First-principles data

| compound | case | functional | remark | E_seg,min (from a bulk Mo substitutional site, negative if bound) [eV] |
|---|---|---|---|---|
| V solute atom at the [11̄0]-axis Σ3 symmetric tilt CSL boundary on the (112) plane of bcc Mo | 0.73 nm² per solute atom | r2SCAN | this method missed its lab check | 0.11 |